First-principles data

Formula  Space group  Theory  Enthalpy of formation [eV/atom]
CuCa16Si7O32  P1, No. 1  r2SCAN  -3.13
Sn8Cd4Be3TiP16  I-4, No. 82  r2SCAN  -0.21
Hf4CO  P21/c, No. 14  r2SCAN  -1.30
Ga2GeS  I-42d  HSE06+D3  -0.36